DFT results

| compound | symmetry | theory | remark | energy relative to the P21 structure [meV/atom] |
|---|---|---|---|---|
| high quartz (SiO2) | - | BKS (force field) | - | -56.48 |
| ordered Hf0.5Zr0.5O2 | #88 | DFT (LDA) | doubtful: it includes the strain energy of another functional's geometry | 31.30 |